formula; space group; case; theory; remark; result
α-cristobalite SiO2(101) surface carrying 4.9 fluorine atoms per nm² that has then adsorbed 3.7 HF per nm²; -; surface area of 1.63 nm² per cell; r²SCAN+rVV10; a rebuilt layer, which a real surface needn't reach; "initial mean Bader charge of surface Si later bonded to 1 added F 3.36 e; avg. Bader partial charge, surface Si carrying 1 added F, after modification 3.37 e; initial mean bond distance to back-bonded O neighbors, intact bonds, for surface Si that takes up 1 added F 1.614 Å; average backbond length to O after the modification for surface Si bound to 1 of the added F (intact backbonds only) 1.607 Å"
amorphous InGaZnO4 generated with a cooling rate of 270 K/ps; -; "Ga atom (neighbours O at 1.84, 1.86, 1.87 and 1.97 Å; nearest metal Zn at 2.90 Å; 1.86 Å from the defect) at an O vacancy (charge +1; the missing O was bonded to 2 In, 1 Ga and 1 Zn; nearest metals Ga at 1.9 Å, Zn at 2.0 Å, In at 2.2 Å, In at 2.3 Å and In at 3.7 Å)"; DFT-r2SCAN; "not checked against measurements; a learned potential made the glass; it may ionize in a larger cell; this method's Ga and In couplings were 30 to 70% too small in two measured radicals; the isotropic part lacks core polarization; this form is never the stable one in HSE06"; "⁶⁹Ga isotropic HFC constant 232 MHz; ⁶⁹Ga principal HFCC (smallest in magnitude) 224 MHz; ⁶⁹Ga hyperfine tensor eigenvalue of second-largest magnitude 224 MHz; ⁶⁹Ga hyperfine coupling Azz (largest-magnitude principal value) 249 MHz"
amorphous In-Ga-Zn oxide (In:Ga:Zn = 3:2:1); -; O atom (bonded to 2 In and 1 Ga at 1.88 to 2.24 Å), defect-free, quenched sample 1; LAK on r²SCAN geometries; "such values missed their lab check; a learned potential made the glass"; C_Q(¹⁷O) 4.93 MHz
amorphous HfO2 with 6.7 OH per nm²; -; "O atom (in CO2; bonded to C; accepting an H bond from O) of reacted CO2 (turned into CHO3 (with OH from the slab, on Hf)), coverage 0.84 per nm²"; HSE06 ΔSCF on r²SCAN+rVV10 geometries; "its lab check passed, but had no case like this; one small patch, and a learned potential made the glass; other products may be lower"; "EB(O 1s) (adsorbate-free surface E_vac = 0, calibrated to one experimental line) 535.87 eV; O 1s relative binding energy (substrate line set to zero) 1.52 eV"
bare Ru(0001); -; "reaction MoO2Cl2 → MoO2Cl2* (between the inhibitors) at a full inhibitor layer of bis(dimethylamino)dimethylsilane (bound by SiMe2(NMe2)2 → SiC6H17N2* + ½ H2; 1.9 per nm²), 1.57 nm² cell"; rev-vdW-DF2//r²SCAN+rVV10; "not checked against measurements; the inhibitors move aside, over an unknown barrier; the top may be a constrained point on the way into the layer"; apparent activation energy relative to the separated reactants -0.65 eV
diamond cubic Si; Fd-3m; Ga on Si's site next to In on Si's site, charge -1, spin 1/2, about C3v symmetry, nucleus: Si with 4 Si at 2.35 to 2.36 Å, 5.78 Å from the atom with the most spin, mean of 3 alike; DFT-HSE06; the isotropic part lacks core polarization; "smallest-magnitude principal value of the ²⁹Si hyperfine tensor -9.55 MHz; median-magnitude eigenvalue of A(²⁹Si) -9.87 MHz; largest-magnitude principal component of A(²⁹Si) -15.3 MHz"